[DFT (r2SCAN)] H at the Rh(111)/TiN(111) coincidence interface with N-terminated TiN, one solute atom per 1.00 nm², matched at 16:13 surface cells, rotated by 13.9°, TiN strained by -0.4% and -0.4% (remark: not checked against measurements; an idealized interface, with no sites tried inside the TiN; the host has moments that may be an artifact): energy to move a solute from an interstitial site in bulk Rh to the TiN fracture surface (negative if bound) = -1.55 eV
[DFT (r2SCAN)] C solute at the fcc Rh Σ5 (001) twist grain boundary, one solute atom per 0.72 nm² (remark: not checked against measurements): free-surface segregation energy, ΔE_seg^FS, relative to interstitial solute in bulk Rh, for the lowest-energy site on either fracture surface (negative = segregation favored) = -1.61 eV